Within B2GP-PLYP-D3(BJ)//ωB97X-D3(BJ), gaseous CH2BrI (name: bromoiodomethane) (remark: not checked against measurements) is found to have an adiabatic ionisation energy to the rearranged cation of 9.43 eV, an adiabatic EA (anion relaxes to weakly associated fragments) of 1.10 eV and a VDE (anion optimizes to a loose complex of fragments) of 3.17 eV.

an O vacancy with 2 N in place of 2 O beside it near the interface of amorphous Al2O3 on amorphous InGaZnO4 (1.5 Å into the amorphous InGaZnO4 from interface 1) was studied in TASK (remark: one site in one model; a metastable level in HSE06; the glass itself may hold the carrier; the same calculation in HSE06 missed its lab check), where its defect level (+2/+1) above E_V of a-InGaZnO4 equals 2.01 eV and its defect level (+1/0) above E_V of a-InGaZnO4 equals 0.81 eV.

Within r²SCAN on r²SCAN+rVV10 geometries, an O atom (in a molecule with no bond to the surface; bonded to H and P; donating an H bond to O) of intact adsorbed BuPO3H2 on amorphous SiO2 with 4.1 OH per nm² (coverage 0.69 per nm²) (remark: one small patch, and a learned potential made the glass; the surface is metastable, as it has a lower form) is found to have an initial-state Bader charge of O (no core hole) of -1.48 e, an O Bader charge (core-hole state, incl. hole charge) of -1.03 e and a Bader electrons gained by the adsorbate upon core-hole creation (overestimates the charge transfer) of 0.10.

the reaction (Cp)* + O* → cyclo[CCHCHCHCH]* + OH* on Ni(111) was studied in r²SCAN+rVV10//rev-vdW-DF2 (remark: not checked against measurements), where its reaction energy E_rxn, non-interacting separate adsorbates equals 0.72 eV.

the Si-O bond-breaking step in wet etching of low-k SiCOH (modeled by the Si(CH3)(OH)2-OH cluster) by H3PO4 in water (3 further explicit waters, etchant at 1 mol/L, an alternative to the lowest path found, associative path) was studied in r²SCAN-D4/SMD//B3LYP-D4 (remark: this method missed its lab check), where its ΔG‡ at 25 °C (maximum rise in G from the reactants or any prior minimum) equals 70.6 kJ/mol.

Within DD-PBE0 on HSE06 geometries, interstitial H in alpha-Al2O3 (R-3c) (charge 0, spin 1/2, about S6 symmetry, nucleus: O with 4 Al at 1.86 to 1.98 Å and 1 H at 2.03 Å, 2.03 Å from the atom with the most spin, mean of 6 alike) (remark: this charge is never the stable one) is found to have a ¹⁷O isotropic hyperfine coupling constant of -40.6 MHz, a ¹⁷O anisotropic hfi parameter (A∥ − a)/2 of -9.40 MHz, a C_Q(¹⁷O) of 2.27 MHz and a spin density integrated over the atom's Voronoi cell of 0.051 electrons.

rutile TiO2 codoped with 4 Sc_Ti and 4 Sb_Ti per 8 f.u. (lowest arrangement found, stress-free, space group Cmmm, the ideal rutile cell's axes a ≤ b, single domain at 0 K and fixed strain) was studied in DFT-LDA (remark: the same calculation in r2SCAN+rVV10 missed its lab check; undoped rutile TiO2 comes out much too soft), where its orientationally averaged static dielectric constant equals 14.3, its static dielectric tensor component ε_aa equals 13.9, its static dielectric tensor component ε_bb equals 13.9 and its static dielectric constant along c equals 15.1.

a 4-atom Nb cluster on a single sheet of h-BN (lowest flat-lying form) was studied in r²SCAN+rVV10, where its shortest Nb-Nb bond length in the cluster equals 2.40 Å, its min. distance to a surface nitrogen atom equals 2.26 Å, its net Bader charge of the cluster equals 1.10 e, its cluster-projected net spin moment, Hirshfeld scheme equals 1.9 μB and its cluster–support adhesion energy, E_adh (gas-phase cluster fixed in the adsorbed geometry as reference, positive for binding) equals 2.91 eV.

Within DFT (PBEsol), perovskite SrTiO3 with 1 Nb for Ti and 1 N for O in 4 formula units (lowest arrangement found, stress-free, space group P1) (remark: not checked against measurements) is found to have a lowest optical phonon frequency ω(Γ) for the 20-atom cell with no LO-TO correction of 41 cm⁻¹ and a Gamma-point frequency of the top optical branch (20-atom cell, nonanalytic term omitted) of 900 cm⁻¹.

Within transition-state theory on RPBE//r²SCAN+rVV10, the reaction PH3(g) → PH2* + H* (dissociative adsorption) at two neighbouring rebonded atoms at a step's foot (bare Si and bare Si) on bare Si(001)-(2×1) surface with rebonded SB steps (4.73 nm² cell) (remark: r2SCAN+rVV10 missed its lab check on barriers; other bonds change too; the steps were kept buckled, though a level form with spins is lower in some methods) is found to have a log10 of the rate constant in s⁻¹ from the adsorbed state at 400 °C of 11.2, a log10 of the rate constant in s⁻¹ from the adsorbed state at 600 °C of 11.4, a log10 of the rate constant in s⁻¹ from the adsorbed state at 800 °C of 11.6 and a log10 of the rate constant in s⁻¹ from the adsorbed state at 1000 °C of 11.7.

an adlayer of atomic Ni on Ni-terminated δ-Ni2Si(100) (axes b < a < c) (1.05 nm² cell) was studied in r²SCAN+rVV10//rev-vdW-DF2 (remark: not checked against measurements; lies above a mixture of thinner and denser layers in rev-vdW-DF2; may include the slab's own magnetism; the program warned about an electronic state), where its adlayer formation energy per adsorbate at 15.3/nm², with bulk Ni as the reference state equals 0.33 eV.

Within PBE0-D3(BJ), gaseous [Ir(CO)4]2 is found to have a distance from the central Ir to the ligand C atom of 1.912 Å, an IAO partial charge of the central Ir atom of 0.65 e, a q_Bader(Ir), central atom of 0.54 e and a distance between the two central atoms of 2.860 Å.

The reaction Si2H6(g) → Si2H5* + H* (dissociative adsorption) at the two atoms of one dimer (bare Ge and bare Ge) on clean Si0.75Ge0.25(001)-2×1, strained to the lattice of Si (−1.0%) (2.36 nm² cell) was studied in HSE06-D3(BJ)//r²SCAN+rVV10 (remark: r2SCAN+rVV10 missed its lab check on barriers; one random arrangement of the alloy), where its barrier height referenced to the adsorbed state equals 0.60 eV, its transition-state energy relative to the separated reactants equals -0.15 eV, its barrier for the reverse reaction equals 1.92 eV and its overall activation energy, largest rise from any state to a later one equals 0.60 eV.

polar orthorhombic (Pca21) ZrO2 with Sc on 6.25% of the cation sites and compensating vacancies on 1.56% of the O sites ((111) film at 0% biaxial strain, one quasi-random Zr30Sc2O63 cell, uniform polarization reversal with oxygen crossing the cation planes, through Pbcm) was studied in r²SCAN+rVV10 (remark: not checked against measurements), where its ΔE_sw (switching barrier) equals 135.1 meV per formula unit, its E_reversed − E_initial (dopants fixed in place) equals 1.5 meV per formula unit, its c-axis spontaneous polarization, half the polarization change on switching equals 66.3 μC cm⁻² and its out-of-plane P_s equals 38.6 μC cm⁻².

Within RPBE ΔSCF on r²SCAN+rVV10 geometries, a Cl atom (bonded to Al and 2 Ru of the surface) of reacted MoCl5 (split into Cl4Mo (on Al and Ru) and Cl (on Al and Ru)) on bare RuAl(110) surface (coverage 1.00 per nm²) (remark: its lab check passed, but had no case like this; other products may be lower) is found to have a Cl 2p3/2 binding energy (referenced to the Fermi level, calibrated to one measured line) of 198.99 eV.

Interstitial Na in 3C-SiC (F-43m) (charge +1) was studied in HSE06 hybrid DFT, where its interatomic separation r(Na-C) for the 4 C atoms closest to Na equals 1.98 Å, its Na–C stretching force constant for the 4 nearest C neighbors equals 12.6 eV/Å², its interatomic separation r(Na-Si) for the 6 Si atoms closest to Na equals 2.31 Å and its Na–Si stretching force constant for the 6 nearest Si neighbors equals 7.9 eV/Å².

the gas-phase electron–IrO2I collision process yielding the IrO2⁺ fragment ion, a neutral I atom and 2 free electrons was studied in PBE0-D3(BJ)//ωB97X-D3(BJ) (remark: not checked against measurements; includes a large, rough spin-orbit shift), where its thermodynamic threshold (T = 0 K) equals 13.20 eV.

the gas-phase reaction Hf(NMe2)(OiPr)3 → Hf(NMe2)(OiPr)2 + OiPr was studied in a collision-limit estimate on CCSD(T)//PBE0-D3(BJ) (remark: not checked against measurements), where its upper bound on log10(k∞/s⁻¹) at 200 °C equals -36.4, its upper bound on log10(k∞/s⁻¹) at 300 °C equals -26.5 and its upper bound on log10(k∞/s⁻¹) at 400 °C equals -19.6.

the gas-phase ligand exchange IrCp(CO)2 + AlH3 → IrH(CO)2 + AlH2Cp was studied in transition-state theory with Eckart tunneling on r²SCAN-D4//ωB97X-D3(BJ) (remark: not checked against measurements; in ωB97M-V at 300 °C it's limited by the products' separation, so only an upper bound; one step's saddle wasn't found in DFT), where its log10 of the high-pressure-limit rate constant (cm³ molecule⁻¹ s⁻¹) at 100 °C equals -21.5, its log10 of the high-pressure-limit rate constant (cm³ molecule⁻¹ s⁻¹) at 200 °C equals -18.4, its log10 of the high-pressure-limit rate constant (cm³ molecule⁻¹ s⁻¹) at 300 °C equals -16.8 and its log10 of the high-pressure-limit rate constant (cm³ molecule⁻¹ s⁻¹) at 400 °C equals -16.1.

[Cu(C2H8N2)(H2O)3]²⁺(aq) (square pyramidal, doublet, ligand bound by 2 amine N; ligand, in any protonation state: ethylenediamine) was studied in ωB97M-V/SMD//B3LYP-D4 with no outer waters, where its Cu IAO atomic charge equals 1.38 e, its intrinsic atomic orbital charge on the ethylenediamine ligand equals 0.38 e, its average intrinsic atomic orbital (IAO) charge per coordinated water molecule equals 0.08 e, its intrinsic atomic orbital (IAO) charge of the most positive hydrogen equals 0.441 e and its Cu spin population equals 0.70.

Within r2SCAN meta-GGA, an O atom (bonded to 3 In and 1 Ga; 2.71 Å from the defect) at interstitial H (charge +1; as a hydroxyl; nearest metals In at 2.5 Å, In at 2.7 Å, In at 2.7 Å, Ga at 2.8 Å and Ga at 2.9 Å) in amorphous In-Ga-O with In:Ga = 3:1 (remark: such values missed their lab check; a learned potential made the glass; includes a lasting rearrangement of the glass) is found to have a ¹⁷O quadrupole coupling C_Q (eQV_zz/h) of -2.45 MHz and a η (EFG) of 0.80.

Y-substituted Pbca Hf0.5Zr0.5O2 (antipolar orthorhombic), Y/(all cations) = 6.25%, compensating O vacancy site fraction = 1.56% (clamped to the polar phase's (001) plane at +1% biaxial strain, in its own lowest orientation, one quasi-random Hf15Zr15Y2O63 cell) was studied in DFT (PBEsol) (remark: not checked against measurements), where its theoretical band-gap energy (counting any defect levels) equals 3.55 eV.

Si substitutional at the S site of freestanding single-layer 2H-WS2 was studied in HSE06 hybrid DFT, where its favored charge state with the Fermi energy at the gap centre equals -1 e, its most positive stable charge state equals 0.00 e and its smallest stable q (signed) equals -1 e.

Within r2SCAN meta-GGA, an O atom (bonded to 3 In and 1 Ga; 2.97 Å from the defect) at interstitial H (charge -1; as a hydroxyl; nearest metals In at 2.6 Å, In at 2.7 Å, In at 2.7 Å, In at 2.8 Å and In at 2.9 Å) in amorphous 10:1:1 indium-gallium-zinc oxide (remark: such values missed their lab check; a learned potential made the glass; it may ionize in a larger cell; metals trap two of the electrons, and in HSE06 such forms are almost never as stable as charge +1) is found to have a ¹⁷O quadrupole coupling C_Q (eQV_zz/h) of -2.39 MHz and a η (EFG) of 0.81.